DFT results

HfMgN₂ (space group R3̄m), -1% strain applied along the [0001] axis by r2SCAN meta-GGA -> V/N 11 Å3/atom